DFT results

LDA run on In₄Ir (space group Fmmm) finished: DOS within ~0.4 eV of E_F = 0.578 states/eV per atom
r2SCAN+D3(BJ) run on NbTaS₄ (space group R3m), superlattice with a 1 + 1 repeat finished: DOS within ~0.4 eV of E_F = 0.543 states/eV per atom
r²SCAN run on MnP-type IrSi (space group Pnma) finished: DOS within ~0.4 eV of E_F = 0.422 states/eV per atom
PBEsol run on wurtzite GaSb (space group P63mc) finished: volume = 28.5 Å3/atom
MGGAC run on InAlPSb (space group P-4m2) finished: calculated energy gap = 1.19 eV
vdW-DF-cx run on TiPdAu (space group Cmmm), 1 + 1 superlattice (remark: doubtful: it includes the strain energy of another functional's geometry) finished: E_form = -0.60 eV/atom
PBEsol run on RuNiBaGe₂ (space group I4̄m2) finished: DOS within ~0.4 eV of E_F = 0.409 states/eV per atom
r²SCAN run on SnRh₃ (space group Pm3̄m) finished: E_form = -0.24 eV/atom